Calculated properties

Task: estimate the TM result for LiLuS2 in No. 166 (biaxial ε∥ = -4.5%, (0001) plane).
Answer: effective mass of electrons 0.38 m0

Task: estimate the r2SCAN result for ScZr2NbC4 in Imma.
Answer: average volume per atom 12.4 Å³ per atom

Q: What does PBEsol give for FeCo5Li2 in No. 139?
A: The net spin moment is 1.24 μB per atom.

Task: estimate the PBEsol result for Ga2AlN2P in P3m1.
Answer: average volume per atom 13.7 Å³ per atom

Task: estimate the r2SCANh result for RbYbS2 in P63/mmc (remark: 4f levels left out).
Answer: calculated minimum direct energy gap 4.138 eV

Task: estimate the LDA result for Re4Se5Te3 in P3m1 (remark: doubtful: it includes the strain energy of another functional's geometry).
Answer: heat of formation 0.06 eV per atom

Q: What does PET-OMat-S (machine-learned potential) give for Mg3Y4Ag in No. 123 (under biaxial strain of -1.5% in the (110) plane, other dimensions fixed)?
A: The E_strained − E_unstrained is 4.111 meV/atom and the ⟨σ∥⟩ (tension positive) is -1.713 GPa.

Task: estimate the rev-vdW-DF2 result for Hf2Sn3Te10 in No. 164.
Answer: heat of formation -0.37 eV per atom